First-principles data

[HSE06] tetragonal CaTiIr in P4/nmm, #129: computed electronic band gap = 0.0 eV
[HSE06] cubic LiCa4Ga3N6 in Im-3m, #229: m_e* = 0.27 m_0